Calculated properties

In5S5Br (#31)
functional: r²SCAN shifted to the HSE06 gap
na(589 nm): 2.90
refractive index along the b axis at 589 nm: 3.07
n (E ∥ c, λ = 589 nm): 2.95

Sr6Bi2SbP (#14)
functional: r²SCAN shifted to the HSE06 gap + SOC
refractive index along the b axis at 589 nm: 3.53
refractive index at 589 nm normal to the bc plane: 3.50
n (E ∥ c, λ = 589 nm): 3.66